Crystal & Symmetry & Case & Functional & Remark & Result \\
\hline
Bi6MoO12 & R-3, no. 148 & - & an optimally tuned hybrid (PBE-based) & - & optimally tuned αSR 19.0 %; spread Ω of the Wannier function used in the optimal tuning 1.41 Å² \\
TiGe16Si15S48 & P1, no. 1 & - & r2SCAN+D4 & - & ρ 2.80 g/cm^3; energy relative to competing phases 35 meV/atom \\
Pt3Sn2 & Cmcm & element: Sn & r2SCAN, calibrated & - & ¹¹⁹Sn Mössbauer isomer shift 1.58 mm/s \\
HfNbGe & Pnma, no. 62 & - & r2SCAN & - & shear modulus 94 GPa; modulus of elasticity in tension 237 GPa \\
Hf3Zr9O4 & R32 & - & r2SCAN+rVV10 & - & bulk modulus K 148 GPa \\
ordered W0.75Mo0.25 & Fm-3m, no. 225 & dilute Ti impurity & r2SCAN & - & enthalpy of solution of Ti -0.91 eV; heat of solution of titanium at its solubility limit -0.10 eV; misfit volume of Ti -0.6 Å³; binding energy Eb of the Ti–vacancy pair -0.14 eV \\
K2ZnGeO4 & Pca21, no. 29 & - & HSE06 & - & calculated minimum vertical gap between the valence and conduction bands 4.86 eV; calculated band gap including spin-orbit coupling 4.82 eV \\
CaAg24Mg7F48 & P-1, no. 2 & - & r2SCAN & the magnetic order is undecided & highest magnetic moment on any atom 0.55 μ_B; volume magnetization μ0M 0.09 T; lowest energy among non-FM spin configurations, referenced to FM 0.0 meV per magnetic atom \\
Sc2Ti2N3 & C2/m & (31-1) surface & RPBE & - & O adsorption energy (RPBE) -2.64 eV \\
Ti4Zn3Al & Pmmm & - & r2SCAN & - & magnetization M 0.00 μ_B/atom \\
Li2TaNbO6 & R3, no. 146 & - & r2SCAN with spin-orbit coupling & - & spin splitting at the top of the valence band with the r2SCAN meta-GGA 26 meV; spin splitting at the bottom of the conduction band with the r2SCAN meta-GGA 85 meV; CBM k-linear spin-splitting strength (r2SCAN+SOC) 0.23 eV Å; r2SCAN Rashba fraction of the CBM spin texture 0.00 %; r²SCAN single-axis weight of the spin polarisation at the bottom of the conduction band 100 % \\
cristobalite-type boron phosphate & - & - & HSE06 & - & calculated minimum vertical gap between the valence and conduction bands 9.76 eV \\
Co6Al19 & C2/m, no. 12 & hydrogen interstitial defect & r2SCAN & - & binding energy of a single interstitial H atom -0.07 eV; relaxation volume of one H interstitial 1.8 Å³; change in total magnetization of the cell upon insertion of one H atom 0.00 μ_B \\
LiLa2S3 & Pnma, no. 62 & - & r2SCAN & - & bulk modulus K 72 GPa \\
GaAlAsP & I212121 & - & a search for surface states (r2SCAN) & may differ on a face or cut of like energy & calculated in-gap extent of unoccupied surface states below the bulk CBM 0.45 eV; calculated extent of occupied surface states into the band gap 0.00 eV; calculated energy range of the band gap covered by surface states 0.45 eV \\
Cs2HgCl2F2 & I4/mmm, no. 139 & - & r2SCAN+rVV10 & - & magnetization M 0.00 μ_B/atom \\